{"compound": "wurtzite GaN with In on 16.7% of the cation sites", "system": "(0001) film at +3% biaxial strain, one quasi-random Ga40In8N48 cell", "method": "LDA", "remark": "not checked against measurements", "c-axis longitudinal speed of sound under open-circuit conditions [km s⁻¹]": 7.23}
{"compound": "wurtzite AlN alloyed with Be at 4.17% of the metal sites and O at 4.17% of the non-metal sites", "system": "no applied stress, one SQS realization with cell contents Al46Be2N46O2", "method": "LDA", "c-axis longitudinal speed of sound under open-circuit conditions [km s⁻¹]": 10.97}
{"compound": "GaN (wurtzite), Lu content 41.7% of cation sites", "system": "no applied stress, one SQS realization with cell contents Ga28Lu20N48", "method": "LDA", "remark": "not checked against measurements", "c-axis longitudinal speed of sound under open-circuit conditions [km s⁻¹]": 5.28}
{"compound": "wurtzite-type ZnO with Mg substituting 50% of the cations in c-axis-oriented columns", "system": "Zn24Mg24O48 supercell, zero stress", "method": "GGA-PBEsol", "remark": "not checked against measurements", "c-axis longitudinal speed of sound under open-circuit conditions [km s⁻¹]": 6.93}
{"compound": "wurtzite GaN with Mg on 4.17% of the cation sites and Sn on 4.17% of the cation sites", "system": "stress-free, one quasi-random Ga44Mg2Sn2N48 cell", "method": "GGA-PBEsol", "remark": "not checked against measurements", "c-axis longitudinal speed of sound under open-circuit conditions [km s⁻¹]": 7.81}
{"compound": "Al0.67Sc0.33N (wurtzite), Y content 12.5% of cation sites", "system": "no applied stress, one SQS realization with cell contents Al26Sc16Y6N48", "method": "HSE", "c-axis longitudinal speed of sound under open-circuit conditions [km s⁻¹]": 8.07}
{"compound": "Al0.75Sc0.25N (wurtzite), O content 6.25% of anion sites, compensating cation vacancies 2.08% of cation sites", "system": "(0001) film, ε_xx = ε_yy = +3%, single SQS cell (Al35Sc12N45O3)", "method": "r2SCAN+rVV10", "remark": "not checked against measurements", "c-axis longitudinal speed of sound under open-circuit conditions [km s⁻¹]": 8.74}
{"compound": "wurtzite AlN with Mg on 16.7% of the cation sites and Si on 16.7% of the cation sites", "system": "(0001) film at +2% biaxial strain, one quasi-random Al32Mg8Si8N48 cell", "method": "r²SCAN", "remark": "not checked against measurements", "c-axis longitudinal speed of sound under open-circuit conditions [km s⁻¹]": 10.28}
{"compound": "GaN (wurtzite), La content 16.7% of cation sites", "system": "(0001) film, ε_xx = ε_yy = -1%, single SQS cell (Ga40La8N48)", "method": "r2SCAN+rVV10", "remark": "not checked against measurements", "c-axis longitudinal speed of sound under open-circuit conditions [km s⁻¹]": 6.93}
{"compound": "AlN (wurtzite), Sc content 41.7% of cation sites", "system": "(0001) film, ε_xx = ε_yy = 0%, single SQS cell (Al28Sc20N48)", "method": "GGA-PBEsol", "remark": "not checked against measurements", "c-axis longitudinal speed of sound under open-circuit conditions [km s⁻¹]": 7.93}
{"compound": "wurtzite-structure AlN containing 16.7 at.% magnesium and 16.7 at.% hafnium relative to total cations", "system": "(0001) film, ε_xx = ε_yy = +2%, single SQS cell (Al32Mg8Hf8N48)", "method": "r2SCAN+rVV10", "remark": "not checked against measurements", "c-axis longitudinal speed of sound under open-circuit conditions [km s⁻¹]": 7.42}
{"compound": "AlN (wurtzite), Lu content 33.3% of cation sites", "system": "(0001) film, ε_xx = ε_yy = +2%, single SQS cell (Al32Lu16N48)", "method": "r2SCAN+rVV10", "remark": "not checked against measurements", "c-axis longitudinal speed of sound under open-circuit conditions [km s⁻¹]": 6.51}
{"compound": "wurtzite ZnO with Se on 8.33% of the anion sites", "system": "stress-free, Zn48O44Se4 cell", "method": "r2SCAN+rVV10", "remark": "not checked against measurements", "c-axis longitudinal speed of sound under open-circuit conditions [km s⁻¹]": 6.34}
{"compound": "GaN (wurtzite), Sc content 33.3% of cation sites", "system": "(0001) film, ε_xx = ε_yy = -1%, single SQS cell (Ga32Sc16N48)", "method": "r2SCAN+rVV10", "remark": "not checked against measurements", "c-axis longitudinal speed of sound under open-circuit conditions [km s⁻¹]": 7.31}
{"compound": "Hf-doped wurtzite Al0.75Sc0.25N with Hf on 6.25% of cation sites and charge-compensating vacancies on 2.08% of cation sites", "system": "(0001) film, ε_xx = ε_yy = -3%, single SQS cell (Al32Sc12Hf3N48)", "method": "r2SCAN+rVV10", "remark": "not checked against measurements", "c-axis longitudinal speed of sound under open-circuit conditions [km s⁻¹]": 8.59}
{"compound": "wurtzite AlN with Zn on 16.7% of the cation sites and Ti on 16.7% of the cation sites", "system": "(0001) film at -1% biaxial strain, one quasi-random Al32Zn8Ti8N48 cell", "method": "GGA-PBEsol", "remark": "not checked against measurements", "c-axis longitudinal speed of sound under open-circuit conditions [km s⁻¹]": 9.05}